DFT results

DFT-HSE06 gives interstitial In near the interface of amorphous HfO2 on amorphous In3GaZn2O8 (0.5 Å into the amorphous HfO2 from interface 1, bonded to 5 O at charge +3, bonded to 5 O + 1 Zn at charge +1) (remark: one site in one model; shallow levels aren't counted; includes a wider rearrangement of the stack; the defect moves or rebonds away from this site) a stable charge across the gap of amorphous In3GaZn2O8 of 3 e.
TASK gives Ga substituting for Al near the a-Al₂O₃/a-In₃GaZn₂O₈ interface (a-Al₂O₃ side, 1.7 Å from interface 1, site with 4 O nearest neighbors) (remark: one site in one model; shallow levels aren't counted) a stable charge across the gap of amorphous In3GaZn2O8 of 0.00 e.